Computed values

We ran LDA (VWN) on monoclinic CoPtNi2 [P2/m, #10] and found that its magnetic moment is 0.84 μB/atom.